{"compound": "Hf2Se8TiZr", "space_group": "C2/m, No. 12", "method": "r²SCAN+D3(BJ)", "a-axis lattice constant [angstrom]": 12.31, "b-axis lattice constant [angstrom]": 7.432, "length of lattice vector c [angstrom]": 8.888}
{"compound": "LaS4Tl2Y", "space_group": "P2/m, No. 10", "method": "r2SCAN meta-GGA", "a-axis lattice constant [angstrom]": 7.193, "b-axis lattice constant [angstrom]": 4.147, "length of lattice vector c [angstrom]": 7.837}
{"compound": "Ge2Si2C", "space_group": "Imm2", "system": "(100) surface, 5.4 Å film", "method": "HSE06 hybrid DFT", "remark": "doubtful: it includes the strain energy of another functional's geometry", "surface energy γ [J/m^2]": 1.30}
{"compound": "Ag2KSbSe4 (100)", "space_group": "I-42m, No. 121", "system": "14.0 Å thick film", "method": "PET-OMAD-S (machine-learned potential)", "remark": "doubtful: the cells may differ in a second way, such as a distortion that only some of them made, so their differences needn't come from the stated change", "surface energy γ [J/m^2]": 0.14}
{"compound": "HfNiSi2Ti", "space_group": "I-4m2, No. 119", "system": "Zr incorporated on the Hf sublattice (ZrHf), site fraction 1/5", "method": "vdW-DF2", "calculated gap between the highest occupied and lowest unoccupied levels [eV]": 0.000}
{"compound": "Ni2Si6Ti", "space_group": "P-3m1, No. 164", "system": "neutral Ni vacancy (VNi), 36 atoms per supercell", "method": "optB88-vdW", "DOS near E_F (about ±0.4 eV) [states/eV per atom]": 0.401}
{"compound": "BaBi2Li2Sr", "space_group": "C2/m, No. 12", "method": "HSE06 hybrid DFT", "G_VRH [GPa]": 24.08, "polycrystalline Young's modulus (Hill) [GPa]": 57.04, "Hill-averaged Poisson ratio": 0.184, "aggregate compressional wave velocity V_P [km s⁻¹]": 3.271, "transverse elastic wave velocity in the polycrystal [km s⁻¹]": 2.035, "elastic-constant Debye temperature T_D [K]": 212.0}
{"compound": "BrISc", "space_group": "P21/m, No. 11", "method": "DFT-LDA", "DOS near E_F (about ±0.2 eV) [states/eV per atom]": 0.684}